Calculated properties

MACE-MPA-0 (machine-learned potential) run on CsRbGeF6 in F-43m, #216, neutral vacant Cs site, 36-atom cell, chemical potentials of the pure elements finished: formation energy = 5.25 eV
PBE run on CoNi3Si8 in Pm-3m, #221, neutral antisite Si on the Ni sublattice, 24-atom cell, chemical potentials of the pure elements finished: formation energy = 3.09 eV